Compound	Space group	Functional	Remark	max. atomic moment [μB]	μ_0M_s [T]	Ferromagnetic stabilization energy relative to the lowest competing magnetic order [meV per magnetic atom]
Ni11Sr4O25	P-1, #2	r2SCAN+rVV10	the magnetic order is undecided	1.49	0.00	-2